Calculated properties

## As in place of Si at the B20 CoSi(001) ∥ O-terminated α-quartz SiO<sub>2</sub>(0001) coincidence interface, one solute atom per 1.54 nm², matched at 8:7 surface cells, rotated by 0°, SiO2 strained by 2.9% and 1.8%
DFT (PBEsol) results
remark: not checked against measurements; an idealized interface, with no sites tried inside the SiO2; the partner has distorted; the host has moments that may be an artifact; the interface was relaxed in a higher electronic state
segregation energy at the most stable site, relative to a substitutional site in bulk CoSi (negative = favorable segregation): -0.79 eV

## Si substituting for Co at the coincidence interface of B20 CoSi(001) with Ta-terminated WC-type TaN(0001), substituting on the most compressed Co site, one antisite atom per 1.54 nm², matched at 8:21 surface cells, rotated by 0°, TaN strained by -0.5% and -1.5%
r2SCAN meta-GGA results
remark: not checked against measurements; an idealized interface, with no sites tried inside the TaN; the host has moments that may be an artifact; the interface was relaxed in a higher electronic state
energy of the segregated solute minus that of the solute on a substitutional site in bulk CoSi: -0.60 eV

## boron on Si sites in the B20 CoSi(001) / Ti-terminated TiN(111) coincidence interface, substituting for Si 1.9 Å from the interface plane, one solute atom per 1.15 nm², matched at 6:15 surface cells, rotated by 0°, TiN strained by 1.5% and -2.4%
r2SCAN meta-GGA results
remark: not checked against measurements; an idealized interface, with no sites tried inside the TiN; the host has moments that may be an artifact; the interface was relaxed in a higher electronic state
energy of the segregated solute minus that of the solute on a substitutional site in bulk CoSi: -0.63 eV